First-principles data

1. rhombohedral CdGa4P4Se [R3m, #160]: r2SCAN+D3(BJ)-ATM volume 21.4 Å³/atom